Within PBEsol, BInSb$_{2}$ in P3m1, No. 156 (+1.6% equibiaxial strain in (11$\bar{2}$0)) is found to have a density of states within about 0.2 eV of the Fermi level of 0.284 states/eV per atom, a mean Fermi velocity of 5.019 10⁵ m/s, an energy relative to the unstrained cell of 4.069 meV/atom and a mean in-plane stress, positive in tension of 1.625 GPa.

F$_{9}$Mn$_{2}$PbRb$_{3}$ in P4/mmm, No. 123 was studied in r2SCAN, where its magnetic moment equals 0.00 μB per atom.